{"formula": "tetragonal CuZrGeAs", "sg": "P4/nmm", "case": "(100)-oriented surface, 5.5 Å film", "xc": "DFT (r2SCAN)", "mean distance to the closest neighbouring atom [Å]": 2.550, "film thickness measured between the outermost atomic centers [Å]": 3.966, "shortest nearest-neighbor distance [Å]": 2.391}
{"formula": "tetragonal Al2MgO4", "sg": "I4_1/amd", "case": "iron at the magnesium position (Fe_Mg), 1 in 4", "xc": "hybrid DFT (HSE06)", "a-axis lattice constant [Å]": 5.739, "lattice parameter c [Å]": 8.057, "mean dopant-site bond length (CN = 4) [Å]": 1.971, "atomic volume change ΔΩ/Ω0 [%]": 0.654}
{"formula": "monoclinic Co2P2O7", "sg": "C2/m", "xc": "HSE12s", "max. atomic spin moment ms [μ_B]": 2.799}
{"formula": "L12 Ni3Mn", "sg": "Pm-3m", "case": "vanadium at the manganese position, 1 in 8", "xc": "DFT (r2SCAN)", "remark": "doubtful", "substitution energy [eV]": 0.01}